Calculations on a (11-20)-oriented film of AlAuTi (about 11 Å thick, with tin in place of the outermost aluminum) with PBEsol yield an electronic DOS in a window of about ±0.2 eV centered on the Fermi energy of 0.832 states/eV per atom, a spin polarization near E_F of -3.56 % and a maximum atom-resolved spin moment of 0.397 μB.

Calculations on As-site P (site 1 of 7) in Al4In3As7 (space group Cm) (1/21 substitution) with optB88-vdW yield a calculated widest band gap in the vicinity of the Fermi level of 0.596 eV and a calculated HOMO-LUMO energy gap ΔE_HL of 0.596 eV.